Computed values

orthorhombic HfZrGeSiO8 (Pmmm, no. 47) by SevenNet-0 (machine-learned potential) => Debye temperature from elastic wave velocities 586.2 K
orthorhombic Ge (Cmcm, no. 63) by DFT-PBE => a-axis length 4.075 Å, b 7.027 Å, unit-cell edge length c 6.694 Å, density ρ 5.033 g/cm3, average nearest-neighbor distance 2.493 Å, mean Ge–neighbor distance (4 nearest neighbors) 2.497 Å; vs experiment: Ge (Fd-3m): density 5.36 g/cm³ (298 K)
β-Ge3N4 (P63/m) by mBJ => theoretical band gap E_g 3.6 eV
orthorhombic Pd2SiGe (Pmc21, no. 26), Ga(Si), 1/8 substitution by DFT-r2SCAN (remark: doubtful: it includes the strain energy of another functional's geometry) => ΔE_sub -0.5 eV